Computed values

* 3C-SiC (F4̄3m), Ru at the Si position: DD-RSH-CAM nearest-neighbour distance d_NN of Ru (neighbour: C), charge +2 1.92 Å, magnitude of the Ru displacement from its lattice site for defect charge +2 0.01 Å, nearest-neighbour distance d_NN of Ru (neighbour: C), charge +1 1.95 Å, magnitude of the Ru displacement from its lattice site for defect charge +1 0.00 Å, nearest-neighbour distance d_NN of Ru (neighbour: C), charge 0 1.97 Å, magnitude of the Ru displacement from its lattice site for defect charge 0 0.00 Å
* cubic diamond (C), Ru at an interstitial site: HSE06 hybrid DFT nearest-neighbour distance d_NN of Ru (neighbour: C), charge +2 1.77 Å, nearest-neighbour distance d_NN of Ru (neighbour: C), charge +1 1.75 Å, nearest-neighbour distance d_NN of Ru (neighbour: C), charge 0 1.79 Å, nearest-neighbour distance d_NN of Ru (neighbour: C), charge -1 1.78 Å